| crystal | symmetry | case | theory | remark | result |
|---|---|---|---|---|---|
| Cu3 Pd5 | P4/mmm | applied [100]–[001] shear of +1.5% | PBEsol | - | DOS near E_F (about ±0.2 eV) 1.122 states/eV per atom; total energy per atom referenced to zero strain 0.925 meV per atom; shear stress component 1.478 GPa |
| Pd3Pt2Fe3 | R-3m | - | PBEsol | not the ground state | DOS near E_F (about ±0.2 eV) 0.807 states/eV per atom; spin polarization around the Fermi energy -43.61 %; highest spin moment of any atom 3.053 Bohr magnetons |
| Al3 Co1 Pt2 | P4/mmm | - | LDA | - | DOS near E_F (about ±0.2 eV) 0.560 states/eV per atom |
| Mn2 S4 Ti1 | Cm | -0.8% isotropic strain within the (001) plane | WC | - | DOS near E_F (about ±0.2 eV) 0.629 states/eV per atom; spin polarization around the Fermi energy -2.56 %; highest spin moment of any atom 4.157 Bohr magnetons |